r²SCAN+D3(BJ)-ATM run on Ca3BSbO3 (P6_3/mmc), substitutional Ge impurity at the B site, 1 out of 6 finished: M_tot per cell = 1 μ_B, largest single-site spin moment (m_max) = 0.103 μ_B
HSE06 run on AlZnCa4 (P4/mmm), (110) surface plane, 13.0 Å thick finished: workfunction = 3.1 eV
LDA run on Ag2SrTe2 (C2/c), (001) surface plane, 13.5 Å thick (remark: doubtful: it includes the strain energy of another functional's geometry) finished: surface formation energy = 0.3 J/m²
PBEsol run on KNO2 (P21/c), (010) surface, 4.8 Å film finished: surface formation energy = 0.2 J/m²
PBEsol run on Zr2Nb2BiSb (Cmcm) finished: longitudinal sound speed in the polycrystalline material = 4.367 km/s, vt (polycrystal) = 1.923 km/s, θD from the mean sound velocity = 233.6 K
vdW-DF-C09 run on Al2CuPd2Y3Mg (Amm2), (010) surface plane, 12.3 Å thick finished: electronic density of states near the Fermi level (within about 0.2 eV) = 0.672 states/eV per atom
rVV10 run on InTlNa2S4 (P2/m), neutral Na monovacancy (site 2 of 2), periodic cell with 32 atoms (remark: doubtful: the moment doesn't fit the electron count, so bands are partly filled on this k-mesh) finished: M_tot per cell = 0.670 μ_B, largest single-site spin moment (m_max) = 0.044 μ_B
r²SCAN run on Y6Ge3Se2Te (C2/m) finished: electronic density of states near the Fermi level (within about 0.4 eV) = 0.185 states/eV per atom
r²SCAN+rVV10 run on TlCaTeI (R3m), 2D slab, 2L (remark: doubtful) finished: electron affinity χ = 5.2 eV
r²SCAN+rVV10 run on AgNCO (R-3) finished: calculated largest spacing between adjacent energy levels near the Fermi level = 3.320 eV, calculated energy separation between the highest filled and lowest empty states = 3.320 eV
r²SCAN+SOC run on La3Sc2Ge3 (P63/mcm), Hf substituting for Sc, 1 in 8 (remark: doubtful: it includes the strain energy of another functional's geometry) finished: energy of substitution = 0.8 eV
r²SCAN run on GaHg2CuTeS3 (Cm) finished: mean S–neighbor distance (4 nearest neighbors) = 2.461 Å, mean Te–neighbor distance (4 nearest neighbors) = 2.685 Å
HSE06 run on Al4ZnNi2Ti (I4/mmm), substitutional vanadium impurity at the Ti site, 1 out of 4 finished: electronic density of states near the Fermi level (within about 0.4 eV) = 0.274 states/eV per atom
HSE06 run on Ga2Ru2YB (P4/mmm), substitutional Au impurity at the Ru site, 1 out of 8 finished: electronic density of states near the Fermi level (within about 0.4 eV) = 0.266 states/eV per atom
HSE06 run on Al2Ni4ZrSc (P-6m2), substitutional Ga impurity at the Al site, x_Ga = 12.5% finished: electronic density of states near the Fermi level (within about 0.4 eV) = 0.458 states/eV per atom
PBEsol run on ordered Mg0.5Cd0.5Sn4Te5 (P4/m) (remark: doubtful) finished: electronic density of states near the Fermi level (within about 0.4 eV) = 0.150 states/eV per atom